Simulation summary

formula & symmetry & method & remark & formation energy from the elements [eV/atom] \\
\hline
RuCaO3 & R-3c & SevenNet-l3i5 (machine-learned potential) & - & -1.8 \\
Rh4CrTi5 & P4/mmm & hybrid DFT (HSE06) & doubtful: it includes the strain energy of another functional's geometry & -0.7 \\
Cu3NiTeSe3 & R3m & DFT (LDA) & doubtful: it includes the strain energy of another functional's geometry & -0.1 \\
Ga2Al5P5As2 & Cm & PET-OMat-S (machine-learned potential) & - & -0.5 \\
PtSe & P4_2/m & DFT-PBEsol & - & -0.3 \\
Co6Ti4ScMg & I4/mmm & rVV10 & - & -0.4 \\
AlNiGd & P-62m & hybrid DFT (HSE06) & doubtful: it includes the strain energy of another functional's geometry & -0.6 \\
AlFe3Y2 & P6_3/mmc & DFT-PBEsol & - & -0.2 \\
Au2CuSn3 & Cmcm & hybrid DFT (HSE06) & doubtful: it includes the strain energy of another functional's geometry & -0.1 \\
SnPdSe4 & P2_1/c & PET-MAD-S 1.6 (machine-learned potential) & doubtful: it relaxed to a cell whose proportions differ from the given one's by over 8% & -0.2 \\
In2Au3Pt & C2/m & PET-OMAD-S (machine-learned potential) & doubtful: it relaxed to a cell whose proportions differ from the given one's by over 8% & -0.2 \\
Ta2Rh & I4/mcm & optB88-vdW & doubtful: it includes the strain energy of another functional's geometry & -0.3 \\